Calculated properties

compound  theory  segregation energy relative to the bulk [eV]  change in n-type Schottky barrier height [eV]  excess volume introduced by the dopant [Å3]
As_Si at the a-Ti0.50(Si,Ge)0.50/Si0.5Ge0.5 contact (sample 12, plane 3, site 2, neighbours: 2 Ge, 2 Si)  r2SCAN (VASP, relaxed)  -0.645  -0.831  3.01
gallium dopant replacing silicon at site 1 of atomic plane 4 (coordinated by 4 Si) at the interface between silicon and amorphous Ti0.50Si0.50, sample 3  r2SCAN (VASP, relaxed, force limit: 0.01)  -0.869  0.610  0.470